First-principles data

Q: What does HSE06 on r²SCAN geometries give for a Zn atom (neighbours O at 1.87, 1.92, 2.08 and 2.44 Å; nearest metal Ga at 3.10 Å; 2.49 Å from the defect) at an O vacancy (charge +2; the missing O was bonded to 1 In, 2 Ga and 1 Zn; nearest metals Ga at 2.4 Å, Zn at 2.5 Å, In at 2.5 Å, Ga at 2.8 Å and Ga at 3.6 Å) in amorphous In-Ga-Zn oxide (In:Ga:Zn = 1:2:1) (remark: such values missed their lab check; a learned potential made the glass; the sign means little, as η is near 1)?
A: The C_Q (e²qQ/h) of ⁶⁷Zn is -39.2 MHz and the asymmetry parameter η of the electric field gradient tensor is 0.93.

Q: What does ωB97X-D3(BJ) give for gaseous V(NEtMe)3⁺ (doublet, rearranged, cation of: tris(ethylmethylamido)vanadium)?
A: The shortest V–N distance is 1.789 Å.

Q: What does DFT (PBEsol) give for rocksalt MgO with 12 Mg replaced by Be in a supercell of 16 formula units (most stable configuration found, fully relaxed, I4132 symmetry, pseudocubic a ≤ b ≤ c) (remark: not checked against measurements; the rock-salt cell is probably only metastable; the structure is a saddle, not a minimum)?
A: The a-axis length is 3.790 Å, the lattice constant b is 3.790 Å, the unit-cell dimension c is 3.790 Å and the Vf.u. is 13.61 Å3.

Q: What does DFT (PBEsol) give for Ba-doped polar orthorhombic ZrO2 (Pca2₁) with Ba on 3.12% of cation sites and charge-compensating vacancies on 1.56% of O sites (film orientation (001), biaxial strain 0%, one Zr31BaO63 SQS, switching path: uniform, via Pbcm, oxygen through the cation planes) (remark: not checked against measurements)?
A: The ferroelectric switching barrier is 131.7 meV per formula unit, the energy offset of the reversed-polarization state from the starting state, without dopant migration is -0.1 meV per formula unit and the half the switched polarization along c is 63.4 μC/cm2.

Task: estimate the harmonic transition-state theory on optB88-vdW//rev-vdW-DF2 result for the reaction CH3CCCCH* + O* → CH2CCCCH* + OH* on the Mo(110) surface (remark: the same calculation in rev-vdW-DF2 missed its lab check on barriers).
Answer: log10 of the forward rate constant in site⁻¹ s⁻¹ at 200 °C and unit coverages -3.5, log10 of the forward rate constant in site⁻¹ s⁻¹ at 300 °C and unit coverages -0.6, log10 of the forward rate constant in site⁻¹ s⁻¹ at 400 °C and unit coverages 1.4 and log10 of the site-normalized backward rate constant in s⁻¹ at unit coverages, 300 °C 9.5

Q: What does optB88-vdW//rev-vdW-DF2 give for Rh(111): BHOC(CH3)(CHC(CH3)(O))* -> BOC(CH3)(CHC(CH3)(O))* + H* (remark: not checked against measurements)?
A: The ΔE_rxn (species adsorbed separately) is -0.20 eV.

Task: estimate the DFT (PBEsol) result for randomly distributed substitutional Rh on Si sites in Rh2Si [Pnma, orthorhombic] (c = 6.2/100 per lattice site, or 19% relative to Si sites only) (remark: the perfect host distorts too).
Answer: root mean square deviation (RMSD) of atomic positions from the lattice sites 0.13 Å and largest principal strain against the perfect crystal at equal volume (in any cell, uncertain by up to 2 points) 2.0 %

Q: What does r²SCAN+rVV10 give for wurtzite AlN with B on 4.17% of the cation sites ((0001) film at -2% biaxial strain, one quasi-random Al46B2N48 cell)?
A: The mean Bader charge on Al atoms is 2.50 e, the mean Bader charge on B atoms is 2.21 e and the mean Bader charge on N atoms is -2.49 e.

Task: estimate the HSE06 hybrid DFT result for N on O's site in amorphous In-Ga-Zn oxide (In:Ga:Zn = 2:1:1) (at an O site originally bonded to Ga at 1.86 Å, Ga at 1.88 Å, Zn at 2.10 Å, In at 2.14 Å) (remark: a learned potential made the glass; not checked against measurements, and a related check on crystals missed; the RPA puts such levels lower in energy; one site in one model).
Answer: transition level (+/-) below Ec 0.95 eV

Q: What does HSE06 hybrid DFT give for F on O's site next to N on O's site in β-Ga2O3 [C2/m] (charge +1, spin 1/2, on the O site with 3 Ga at a mean 1.91 Å and the O site with 3 Ga at a mean 1.87 Å, about C1 symmetry, nucleus: Ga with 1 N at 1.93 Å and 4 O at 1.94 to 2.08 Å, 1.93 Å from the atom with the most spin)?
A: The Voronoi spin population of the atom is -0.004 electrons, the integrated s spin density inside the atomic PAW sphere is -0.007 electrons, the p-orbital spin population in the atom's PAW sphere is -0.008 electrons and the d-orbital spin population in the atom's PAW sphere is 0.005 electrons.

Task: estimate the scalar-relativistic MP2 result for an isolated H⁰–Si⁰ atom pair (lowest state found, impact parameter b = 0, vs. Ecm) (remark: not checked against measurements).
Answer: closest-approach distance at 1 eV 1.037 Å, closest-approach distance at 3 eV 0.968 Å, closest-approach distance at 10 eV 0.823 Å, closest-approach distance at 30 eV 0.631 Å, closest-approach distance at 100 eV 0.3839 Å and closest-approach distance at 300 eV 0.2196 Å

Task: estimate the r²SCAN+rVV10 on rescaled rev-vdW-DF2 geometries result for phosphorus incorporated at one aluminum lattice site in the surface plane of Al-terminated gamma-phase TiAl(110) (Miller indices refer to the four-atom cell) (remark: the same calculation in rev-vdW-DF2 missed its lab check on pure metals; the slab may have a lower magnetic state).
Answer: E_form(P_Al) with respect to PH3(g) − 3/2 H2(g) and solid Al -1.47 eV and energy of the impurity at this site relative to the same kind of site 5.5 Å deep (negative means more stable here) -0.83 eV

Task: estimate the r2SCAN meta-GGA result for Y-doped wurtzite Al0.67Sc0.33N with Y on 8.33% of cation sites ((0001) film, +3% biaxial strain, Al28Sc16Y4N48 SQS cell, homogeneous polarization switching via the h-BN-like structure).
Answer: half the switched polarization along c 79.1 μC/cm2

Task: estimate the r2SCAN meta-GGA result for an O atom (bonded to 2 Ga and 2 Zn; to 1 Ga and 2 Zn without the defect; 3.22 Å from the defect) at an O vacancy (charge +2; the missing O was bonded to 3 In and 1 Ga; nearest metals Ga at 2.1 Å, In at 2.3 Å, In at 2.4 Å, In at 2.5 Å and Zn at 3.1 Å) in a-InGaZnO4 (remark: not checked against measurements; a learned potential made the glass; includes a lasting rearrangement of the glass; without the cell's charged background, about 0.2 eV higher per unit of positive charge; with the core hole its sign may differ).
Answer: initial-state ΔBE(O 1s) vs. the O mean in the defect-free film -0.13 eV and initial-state oxygen 1s core-electron binding energy minus that of the same atom without the defect 0.61 eV

Task: estimate the PBE0-D3(BJ) on r²SCAN+rVV10 geometries result for one CO molecule in hydrogenated amorphous carbon (a-C:H) with 36% H (modelled as C96H54) (at one cell's lowest site, centred 2.67 Å from the nearest atom of the undisturbed glass, closest contact O to H 2.52 Å) (remark: not checked against measurements; the glass is a bond-switching model; for the intact gas, which may also react with the glass).
Answer: insertion energy (from the gas phase, negative when bound) -0.33 eV

Task: estimate the r²SCAN-D4//ωB97X-D3(BJ) result for the gas-phase dissociative electron attachment e⁻ + GeH3(OtBu) → GeH3 + OtBu⁻ (remark: not checked against measurements).
Answer: reaction threshold energy from thermochemistry at 0 K 1.77 eV